DD-PBE0 on HSE06 geometries gives O on C's site next to interstitial O in 4H-SiC (P63mc) (4H polytype, charge +1, spin 1/2, on the hexagonal site of C, about Cs symmetry, nucleus: C with 4 Si at 1.87 to 1.89 Å, 4.68 Å from the atom with the most spin) (remark: this charge is never the stable one) an A$_{iso}$(¹³C) of 18.0 MHz, an anisotropic ¹³C HFC A$_{aniso}$ (A∥ = A$_{iso}$ + 2A_aniso) of 1.70 MHz and a spin density integrated over the atom's Voronoi cell of 0.018 electrons.